First-principles data

When Ta2Pd4Hg3 (C2/m) is calculated with PET-OMAD-S (machine-learned potential), the volume is 16.6 A^3/atom. We ran DFT (LDA) on Si replacing Al (Si_{Al}) (site 2 of 2) in rhombohedral ordered In0.5Al0.5Sb (R3m) (sublattice concentration 1/8) (remark: doubtful: it includes the strain energy of another functional's geometry) and found that its substitution energy is 1.47 eV. When Co substituting for Cu (site 2 of 2) in BaCu3O4 (Cmmm) (1 in 12) is calculated with r²SCAN+rVV10, the substitution energy is -0.47 eV. We ran DD-r²SCANH on a neutral Al vacancy defect (Vac_{Al}) in monoclinic AlBrI2 (Cm) (36-atom host supercell) and found that its theoretical largest gap near EF is 2.642 eV, its theoretical energy of the lowest unoccupied state relative to the highest occupied state is 0.000 eV and its largest on-site spin moment is 0.126 μ_B.